Simulation summary

HSE06 on r2SCAN geometries predicts that the recoil ejection of F from the surface of AlN(0001), with three F for every four top Al atoms (kick along the outward normal to the F atom, which has 1 F-Al bond to the surface and is outermost, 1.00 nm² cell at 0 K) (remark: not checked against measurements) has a frozen-atom removal energy (to take neutral F far away with every atom frozen) of 6.84 eV.
r2SCAN gives Re migration by the vacancy mechanism in Nb4N3 (space group I4/mmm) (on Nb's site, paired with a vacancy of Nb, rich limits set by the pure elements or spontaneous vacancies, ignoring other compounds) (remark: this method missed its lab check; diffusion in real samples may be far faster) an activation energy of diffusion with equilibrium vacancies (Nb-rich) of 5.18 eV and an activation energy of diffusion with equilibrium vacancies (N-rich) of 3.55 eV.
r2SCAN gives a Ga atom (with a share of the trapped electrons; neighbours O at 1.89, 1.90 and 2.04 Å; nearest metal Zn at 2.61 Å; 1.52 Å from the defect) at an O vacancy (charge 0; the missing O was bonded to 2 Ga and 2 Zn; nearest metals Ga at 1.5 Å, Zn at 1.6 Å, Zn at 2.3 Å, Ga at 2.7 Å and Ga at 3.5 Å) in amorphous phase of In-Ga-Zn-O with 1:3:6 cation stoichiometry (remark: such values missed their lab check; a learned potential made the glass) a quadrupole coupling C_Q of ⁷¹Ga of 23.0 MHz and a field-gradient asymmetry η of 0.65.
r2SCAN gives a Ga atom (bonded to 4 O; to 5 O without the defect; 3.33 Å from the defect) at interstitial H (charge +1; as a hydroxyl; nearest metals Ga at 2.4 Å, Ga at 2.5 Å, Ga at 2.5 Å, Zn at 3.0 Å and Ga at 3.1 Å) in amorphous Ga-Zn oxide (Ga:Zn = 5:1) (remark: such values missed their lab check; a learned potential made the glass) a quadrupole coupling C_Q of ⁷¹Ga of 8.6 MHz and a field-gradient asymmetry η of 0.82.
ωB97M-V/SMD//B3LYP-D4 predicts that the wet-etch reaction in which aqueous OH⁻ breaks the Ge-Ge bond of germanium modeled as a Ge(GeH3)(OH)2-GeH3 cluster (no further explicit waters, etchant at 1 mol/L, associative path) (remark: this method missed its lab check; with so few waters the barrier may be far off; ωB97M-V's barriers for Ge and SiGe are far above those from measured etch rates) has a gas-phase electronic part of the Gibbs energy barrier at 25 °C of 34.1 kJ/mol, a continuum solvation part of the Gibbs energy barrier at 25 °C of 28.4 kJ/mol, a zero-point part of the Gibbs energy barrier at 25 °C of -14.9 kJ/mol, a thermal enthalpy part of the Gibbs energy barrier at 25 °C of -2.0 kJ/mol and an entropic (-TΔS) part of the Gibbs energy barrier at 25 °C of 4.0 kJ/mol.
RPBE//r2SCAN+rVV10 gives the etch step (*O)2SiF2 + CF3(g) → (*O)SiF2• + *OCF3 (CF3• breaking the Si-O back bond, from the O side; once the site has reacted with 1 HF) on α-cristobalite SiO2(101) with a surface F concentration of 4.9 × 10¹⁴ atoms/cm² (in-plane cell area of 1.63 nm²) (remark: not checked against measurements; other bonds change too) a reaction energy (from the separated reactants to the product) of 0.67 eV.
RPBE//rev-vdW-DF2 predicts that Co(CO)3(NO)* dissociation to Co(CO)3* + NO* on Co-precovered CoAl(110) (Al/Co termination, 17.6 Co adatoms nm⁻²) (A = 0.91 nm²) (remark: may include the slab's own magnetism; no saddle was found on the path) has an energy of the proposed path's top relative to the gas-phase reactant of -0.53 eV.
B3LYP-D4/C-PCM gives the intermediate in the aqueous oxidation of the Si-C bond of Si(OH)F2-CH3 (a cluster model of a low-k organosilicate) by H2O2 with F⁻ (3 further explicit waters, etchant at 1 mol/L, its parts already together, multistep oxidation; at this point: adduct) a Si-C distance (bond to the leaving group) of 1.867 Å.
DD-RSH-CAM predicts that Fe_Al in AlInP2 (space group P-4m2) (remark: less sure for a partly filled d or f shell; this method missed its lab check) has a transition level above valence band (0/-1) of 0.83 eV and a transition level below conduction band (0/-1) of 1.54 eV.
PBEsol on HSE06 geometries predicts that Ni_Si in 3C-SiC (space group F-43m) (3C polytype, charge +1, spin 1/2, about C3v symmetry, nucleus: Ni with 4 C at 1.92 to 1.93 Å, part of the defect and with the most spin) (remark: not checked against measurements) has a quadrupole coupling eQVzz/h of ⁶¹Ni of -36.2 MHz.
LC-ωPBE-D3(BJ)/SMD//B3LYP-D4 with no outer waters predicts that the aqueous conversion of [Zr(C4H4O5)(OH)2(H2O)2] (distorted pentagonal bipyramidal, singlet, ligand bound by 1 alcohol OH and 2 carboxyl O, protonated at coordinated alcohol O) to [Zr(C4H4O5)(OH)2(H2O)] (octahedral, singlet, ligand bound by 1 alcohol OH and 2 carboxyl O, protonated at coordinated alcohol O) (balanced by liquid water; ligand, in any protonation state: L-malate) (remark: not checked against measurements) has a standard Gibbs energy change at 25 °C of -5.2 kJ/mol.
r2SCAN predicts that interstitial O near the interfaces of the Hf0.5Zr0.5O2/SiO2 stack on Si(001) (1.5 Å into the amorphous SiO2 from interface 2, the first interface of SiO2 with Hf0.5Zr0.5O2, bonded to 1 O + 1 Si at charge 0, bonded to 2 Si at charge -2, Fermi level at the VBM of Si, against O2 molecules) (remark: one site in one model; not checked against measurements) has a formation energy (charge 0) of 1.20 eV.
DD-PBE0 on HSE06 geometries gives Ga on Al's site next to interstitial Cu in α-Al2O3 (space group R-3c) (charge 0, spin 1/2, about C3 symmetry, nucleus: O with 4 Al at 1.81 to 1.99 Å, 4.33 Å from the atom with the most spin, mean of 3 alike) (remark: this charge is never the stable one) an isotropic ¹⁷O hyperfine coupling a of -6.37 MHz, an axial ¹⁷O hyperfine coupling b (A∥ = a + 2b) of -0.70 MHz and a net spin on the atom (in its Voronoi cell) of 0.004 electrons.
G0W0@ωB97X-D3(BJ)//ωB97X-D3(BJ) predicts that gaseous VCl3I (name: trichloroiodovanadium) (remark: not checked against measurements) has a binding energy of occupied level 7 (counted from the highest, with levels of like energy grouped) of 12.9 eV, a binding energy of occupied level 8 (counted from the highest, with levels of like energy grouped) of 13.2 eV, a binding energy of occupied level 9 (counted from the highest, with levels of like energy grouped) of 13.2 eV, a binding energy of occupied level 10 (counted from the highest, with levels of like energy grouped) of 13.3 eV, a binding energy of occupied level 11 (counted from the highest, with levels of like energy grouped) of 13.6 eV and a binding energy of occupied level 12 (counted from the highest, with levels of like energy grouped) of 13.6 eV.
r2SCAN molecular dynamics gives one impact of a neutral 25 eV Ar atom on β-Si3N4(0001) (6.0 NH2, 6.0 NH per nm²) after NH2 → Cl exchange at 6.0 per nm² (vertical incidence, aimed 0.1 Å from the highest Si, line passing 1.00 Å from an Cl at z = +1.7 Å and 0.10 Å from an Si at z = −0.1 Å (z up from the top), slab 0 K) (remark: one trajectory, not a mean) a greatest recoil energy of any of the slab's N atoms of 2.39 eV, a greatest recoil energy of any of the slab's H atoms of 0.55 eV and a greatest recoil energy of any of the slab's Cl atoms of 11.01 eV.
r2SCAN+rVV10 gives an iron adatom on rhodium (100) (remark: the program warned about an electronic state) a distance to the nearest Rh atom (at its lowest site) of 2.44 Å, a height above the clean surface's outermost atom (at its lowest site) of 1.54 Å, a Bader charge (at its lowest site) of 0.58 e and a magnitude of its Hirshfeld spin moment (at its lowest site) of 3.58 μB.
harmonic transition-state theory on RPBE//rev-vdW-DF2 predicts that the reaction Ni(tmeda)Cl2* → Ni(tmeda)Cl* + Cl* on Al/Ni-terminated NiAl(110) precovered with 6.1 Cl per nm² (1.64 nm² cell, tmeda: tetramethylethylenediamine) (remark: the barrier may be too high, as the path starts above the reactants' lowest state; the layer rearranges into a higher form than its reference, and a lower one may exist; the search may have missed a lower arrangement of the layer; no saddle was found on the path; may be too fast, as any rise to the separated fragments isn't counted; may be bound too weakly, as this method favours another spin) has a log10 of the forward rate constant in s⁻¹ (200 °C) of -0.1, a log10 of the forward rate constant in s⁻¹ (300 °C) of 2.4 and a log10 of the forward rate constant in s⁻¹ (400 °C) of 4.1.
r2SCAN gives the (Al_Ga + Be_Ga) complex in β-Ga2O3 (space group C2/m) (charge state -1, at two Ga sites coordinated by 6 O at 1.94–2.07 Å and 4 O at 1.84–1.87 Å, respectively) a Bader charge of O (one atom 0.9 Å from the defect's centre) of -1.48 e, a Bader charge of O (one atom 2.1 Å from the defect's centre) of -1.40 e, a Bader charge of O (one atom 2.2 Å from the defect's centre) of -1.39 e, a Bader charge of O (one atom 2.3 Å from the defect's centre) of -1.39 e, a Bader charge of Ga (one atom 2.6 Å from the defect's centre, the lower in value of 2 sorts there) of 1.90 e and a Bader charge of Ga (one atom 2.6 Å from the defect's centre, the higher in value of 2 sorts there) of 1.99 e.
DD-PBE0 on HSE06 geometries gives Ag on Zr's site in monoclinic ZrO2 (space group P21/c) (charge 0, spin 1/2, about C1 symmetry, nucleus: Ag with 4 O at 1.94 to 2.01 Å, part of the defect, 3.02 Å from the atom with the most spin) (remark: a lower, rearranged state exists) a net spin on the atom (in its Voronoi cell) of 0.004 electrons.
r2SCAN+rVV10//rev-vdW-DF2 gives the step Al(CH3)3* + ZrF4* → Al(CH3)3F* + ZrF3* on ZrAl3(110) (D0_23 structure, Al-terminated) (remark: this method puts whole depositions too far uphill) a reaction energy (each species adsorbed separately) of 1.08 eV.
HSE06 ΔSCF on r2SCAN+rVV10 geometries gives an N atom (in C12H29N3Ta; bonded to 2 C and Ta; one of 2 alike) of the adsorbed product of the step O-H* + Ta(NtBu)(NEt2)3 → O-Ta(NtBu)(NEt2)2* + HNEt2 on hydroxylated hexagonal La2O3(0001) surface at a coverage of 10.0 OH nm⁻² (adsorbed at an areal density of 0.83/nm²) (remark: its lab check passed, but had no case like this; one of several forms of this termination; the surface is metastable, as it has a lower form; the product may have lower forms; a little less sure, as it converged slowly) a core-level N 1s binding energy (from the vacuum level of the adsorbate-free surface, calibrated to one measured line) of 401.27 eV.
one-shot HSE06 on r2SCAN+rVV10 orbitals and geometries gives a free-standing (210) slab of antipolar orthorhombic (Pbca) Hf0.5Zr0.5O2 with 8 cation layers (indexed with a = 10.0 Å, b = 5.2 Å, c = 5.1 Å, alternating Hf/Zr layers, coverage of 6 H2O per 73 Å² surface cell on each side) (remark: not checked against measurements; sensitive to the arrangement of H; the k-mesh can miss a band edge) an electron affinity (from the bulk band edge, face with the higher vacuum level) of 1.44 eV and an electron affinity (from the bulk band edge, face with the lower vacuum level) of 1.28 eV.
PBEsol gives a single Ga adatom on Ag(111) (remark: the same calculation in r2SCAN+rVV10 missed its lab check on barriers) a hopping diffusion barrier in the easiest direction of 0.063 eV.
PBEsol ΔSCF on r2SCAN+rVV10 geometries predicts that a Cl atom (bonded to Hf of the surface; accepting an H bond from O) of reacted SiMeCl3 (split into CH3Cl2Si (on Hf and O) and Cl (on Hf)) on OH-terminated m-HfO2(-111) (terminal OH: 2.3 nm⁻², bridging OH: 2.3 nm⁻²) (adsorbed at an areal density of 0.76/nm²) (remark: not checked against measurements; other products may be lower) has a core-level Cl 2p3/2 binding-energy shift (relative to Cl bonded to Si in gaseous SiMeCl3) of -3.31 eV.
r2SCAN predicts that the N dopant at the O site of amorphous Ga-Zn-O with cation ratio Ga:Zn = 1:2 (O site originally coordinated by two Ga at 1.89 and 1.95 Å and two Zn at 2.09 and 2.15 Å) (remark: a learned potential made the glass; not checked against measurements, and a related check on crystals missed; a single hole may be bound too weakly; one site in one model; may include the glass's own relaxation) has a transition level below conduction band (+1/0) of 0.50 eV, a transition level below conduction band (0/-1) of 0.76 eV, a transition level above valence band (+1/0) of 1.08 eV and a transition level above valence band (0/-1) of 0.82 eV.
RPBE on r2SCAN geometries gives V_Ti× in TiSi (space group Pnma) (remark: not checked against measurements) a formation energy (against bulk Ti) of 3.09 eV.
DD-PBE0 on HSE06 geometries gives Ru_Sn in cassiterite (SnO2) (charge 0, spin 1, about D2h symmetry, nucleus: Sn with 6 O at 2.06 to 2.07 Å, 3.19 Å from the atom with the most spin, mean of 2 alike) a net spin on the atom (in its Voronoi cell) of -0.002 electrons.
rev-vdW-DF2 gives the reaction cyclo[C(CH2CH3)CH2CH2CH2CH]* → cyclo[C(CH2CH3)CH2CH2CHCH]* + H* on Al/Ru-terminated RuAl(110) (remark: not checked against measurements) a reaction energy (each species adsorbed separately) of -0.41 eV.
ωB97M-V/C-PCM//B3LYP-D4 predicts that the Ge–Si oxidation reaction between HO2⁻ and the GeH(SiH3)(OH)–SiH3 molecular cluster model of SiGe in aqueous solution (3 more waters included explicitly, 1 mol dm⁻³ etchant, oxidation proceeds stepwise) (remark: this method missed its lab check; the change with temperature is unreliable; ωB97M-V's barriers for Ge and SiGe are far above those from measured etch rates) has a log10 of the Eyring rate per bond in s⁻¹ (80 °C, 1 mol/L of etchant) of 6.9.
rev-vdW-DF2 gives Fe on Mo's site beside a vacancy of Se in free-standing monolayer 2H-MoSe2 (remark: its spin or shape changed in this method; not checked against measurements) a binding energy (positive if they attract) (between neutral defects) of 0.90 eV.
r2SCAN predicts that Ar_i in TiC (space group Fm-3m) (competing low-energy geometry, Ar_C plus the kicked-out C in an off-lattice position, Ar coordination: 6 Ti + 12 C, d(Ar–nearest ideal C site) = 0.04 Å) has a Bader charge of Ar of -0.25 e and a Bader volume of Ar of 14.2 Å³.
PBEsol on r2SCAN geometries gives La on Ti's site in TiN (space group Fm-3m) (rich limits set by the pure elements or spontaneous vacancies, ignoring other compounds) (remark: not checked against measurements) a solution energy (Ti-rich, La from bulk La) of 3.92 eV and a solution energy (N-rich, La from bulk La) of 1.38 eV.